Computed values

[HSE06 on r²SCAN geometries] non-crystalline In-Ga oxide of metal composition In:Ga = 1:1, O atom (bonded to 1 In and 2 Ga at 1.87 to 2.20 Å), defect-free, melt-quenched sample 4 (remark: such values missed their lab check; a learned potential made the glass): NQCC C_Q for ¹⁷O = 3.77 MHz
[harmonic transition-state theory on r²SCAN+rVV10//rev-vdW-DF2] cyclo[CCCCHCH(O)CH]* + O* → cyclo[CCCCCH(O)CH]* + OH* on Mo(110) (remark: the same calculation in rev-vdW-DF2 missed its lab check on barriers): log10 of the forward rate coefficient in s⁻¹ per surface site at 200 °C, for unit coverages of the reactants = -4.3, log10 of the forward rate coefficient in s⁻¹ per surface site at 300 °C, for unit coverages of the reactants = -1.2, log10 of the forward rate coefficient in s⁻¹ per surface site at 400 °C, for unit coverages of the reactants = 0.9, log10 of the reverse rate coefficient in s⁻¹ per surface site at 300 °C, for unit coverages of the reacting species = 6.4
[HSE06 on r²SCAN+rVV10 geometries] unsupported (110) nanosheet of 9 cation layers taken from cubic rock-salt MgO (Fm-3m), clean surface (remark: not checked against measurements): surface energy γ (mean of both faces) = 2.40 J/m², energy relative to the bulk rock salt (Fm-3m) phase = 413.4 meV per cation, magnitude of the vacuum-level step across the film = 0.00 eV
[DFT (r2SCAN)] P6₃mc phase of GaN with 1.39% of its gallium atoms replaced by zinc (6.1×10²⁰ cm⁻³), neutral dopants on a regular lattice, r2SCAN cell of the dopant-free crystal, SOC off (remark: the same calculation in HSE06 missed its lab check): blue shift of the absorption edge = 0.082 eV
[ωB97X-D3(BJ)] gaseous Al(tBu)3, name: tris(tert-butyl)aluminium: centre-to-ligand Al–C distance = 1.990 angstrom, bond angle ∠(C–Al–C) = 120 degrees
[transition-state theory on rev-vdW-DF2//r²SCAN+rVV10] amorphous HfO2 with 6.7 OH per nm², reaction FC6H4NH2 → FC6H4NH2* (which only swaps a proton with the surface), 1.19 nm² cell, gas at 10 Pa (remark: this method missed its lab check on sticking probabilities; a lower path may exist; one patch of a glass that a learned potential made; other bonds change too; the saddle may be that of another motion; the step only swaps a proton, and leaves the molecule whole): log10 of the backward rate constant (s⁻¹) at 250 °C = 2.2
[DFT (r2SCAN)] InGaZnO4 in a low-density amorphous state at 5.53 g/cm³, O atom (bonded to 1 Ga and 3 Zn; 3.28 Å from the defect) at an O vacancy (charge +2; the missing O was bonded to 2 In and 1 Ga; nearest metals In at 2.1 Å, In at 2.5 Å, Ga at 2.6 Å, Ga at 3.2 Å and Zn at 3.6 Å) (remark: such values missed their lab check; a learned potential made the glass; includes a lasting rearrangement of the glass): NQCC C_Q for ¹⁷O = -2.58 MHz, quadrupolar asymmetry parameter ηQ = 0.55
[DFT (r2SCAN)] Ir_i in amorphous Si3N4, total charge -1, EF halfway between the band edges, sample mean over cells with the metal at each cell's lowest-energy site (remark: not checked against measurements; a learned potential made the glass; the guest binds to a flaw of the glass in some cells; the glass settled further in some cells): solution energy with bulk iridium as the reference state = 1.77 eV, solution energy relative to a free iridium atom = -5.34 eV